First-principles data

1. Cu₂OSe in C2, #5: MACE-MPA-0 (machine-learned potential) (remark: doubtful) mean atomic volume 15.4 Å³ per atom
2. SnGeS2Se2 in P3m1, 1 + 1 superlattice: r2SCAN+D3(BJ) mean atomic volume 22.9 Å³ per atom